DFT results

According to r²SCAN on r²SCAN+rVV10 geometries, a surface Mo atom (bonded to 10 Mo, and to C of the adsorbate; level with the adsorbate-free surface's top heavy atom; one of 2 alike) beside intact adsorbed PhSH on clean Mo(110) (surface coverage 0.89 nm⁻²) (remark: at best metastable, as a reacted form is lower) has a Bader charge of Mo (ground state) of 0.11 e, a Bader charge of Mo (with the core hole, counting its charge) of -0.33 e and a range of the initial-state Mo 3d5/2 shifts over the like atoms (highest less lowest) of 0.15 eV.